Computed values

PBEsol ΔSCF on r2SCAN+rVV10 geometries run on H–Si(110) (one Si–H bond per top-layer atom), surface Si atom (bonded to H and 3 Si; 2.0 Å below the adsorbate-free surface's top heavy atom) beside reacted F2 (split into 2 × F (on Si)), surface concentration Γ = 0.80 nm⁻² (remark: other products may be lower) finished: core-level Si 2p3/2 binding energy (from the vacuum level of the adsorbate-free surface, calibrated to one measured line) = 104.16 eV, core-level Si 2p3/2 binding-energy shift (relative to the substrate's own line) = 0.14 eV
PBEsol ΔSCF on r2SCAN+rVV10 geometries run on α-cristobalite SiO2(101) surface with 4.9 Si-CH3 groups per nm², surface Si atom (bonded to 4 O; 2.8 Å below the surface's top heavy atom; one of 4 alike) (remark: its lab check passed, but had no case like this) finished: core-level Si 2p3/2 binding energy (from the vacuum level, calibrated to one measured line) = 107.27 eV